Crystal  Symmetry  Functional  Shear modulus [GPa]  Tensile modulus [GPa]
CuCdBr3  Cc  r2SCAN+rVV10  7  19
hexagonal NbTi$_{2}$B$_{6}$  P6/mmm  DFT-r2SCAN  252.2  579
rhombohedral NiGeAs$_{2}$O$_{6}$  R3  r2SCAN+rVV10  31  78
monoclinic NaBO$_{2}$  P2$_{1}$/c  r2SCAN+rVV10  42.6  106
FeB-type ZrSi  -  DFT-PBE  93  230
W2IrB2  Pnnm  DFT-r2SCAN  163  423
trigonal PdNa$_{2}$C$_{2}$  P$\bar{3}$m1  r2SCAN+rVV10  21.6  57
C15 Pd$_{2}$Ca  -  DFT-r2SCAN  40  106
tetragonal CoCeSi  P4/nmm  DFT-PBE  34.4  90
orthorhombic PtTl$_{2}$S$_{2}$  Pbam  r2SCAN+rVV10  10.9  30.4
tetragonal Be$_{4}$URbP$_{4}$  P4/mmm  DFT-r2SCAN  44.6  109
orthorhombic MoNbAgO$_{6}$  Pnma  r2SCAN+rVV10  23.6  61.8
orthorhombic IrCo$_{2}$Y$_{2}$B$_{6}$  Cmmm  DFT-r2SCAN  148  361
MoAl5  R-3c  DFT-PBE  88  212
BaTa2O6  P-31m  DFT-r2SCAN  39  103
Dy2PtAu3In2  P-4m2  DFT-PBE  16.1  46
VReNi3Si  R3m  DFT-r2SCAN  145.7  371
monoclinic HfCsF$_{5}$  C2/m  DFT-r2SCAN  16  39
hexagonal HgKSb  P6$_{3}$/mmc  DFT-r2SCAN  15  37
BaAgSn  P63/mmc  DFT-r2SCAN  12  32
tetragonal CdHgSe$_{2}$  I$\bar{4}$2d  r2SCAN+rVV10  14  37
tetragonal EuClF  P4/nmm  DFT-r2SCAN  28  72
ScMg2Ni7B2  R-3m  DFT-r2SCAN  78  200
rhombohedral Ni$_{3}$C  -  DFT-r2SCAN  71  193